First-principles data

Within PET-OMat-S (machine-learned potential), ScVF₆ [Fm-3m] (remark: doubtful: the cell and its end members may not have kept one structure) is found to have a mixing energy relative to VF₃ and ScF₃ in the Pm-3m structure of -6.465 meV per atom.